Calculated properties

[BLYP] W3MoCr2 [P4/mmm] (remark: doubtful: it includes the strain energy of another functional's geometry): E_form = 0.07 eV per atom
[PBEsol] Fe5PtPd2Ni2 [P4mm, no. 99], Co_Fe defect (next to 4 Fe, 4 Ni and 4 Pd), 20% Co: lattice parameter a = 2.610 angstrom, unit-cell edge length c = 17.99 angstrom, mean dopant-site bond length (CN = 12) = 2.559 angstrom, change in cell volume per atom = -0.624 %